DFT results

A C–F defect pair (C_O–F_O) in monoclinic zirconium oxide (charge 0, spin 1/2, on the O site with 4 Zr at a mean 2.21 Å and the O site with 3 Zr at a mean 2.09 Å, about C1 symmetry, nucleus: Zr with 6 O at 2.07 to 2.33 Å and 1 C at 2.20 Å, 2.2 Å from the atom with the most spin) was studied in r2SCAN on HSE06 geometries (remark: this charge is never the stable one; the isotropic part lacks core polarization; in a test radical the isotropic part was over 25% off the all-electron value), where its axial ⁹¹Zr hyperfine coupling b (A∥ = a + 2b) equals -3.04 MHz.